DFT-PBEsol gives ZrIr7 (Fm-3m) (+2% uniaxial strain along [110]) a volume per atom of 14.8 Å3/atom.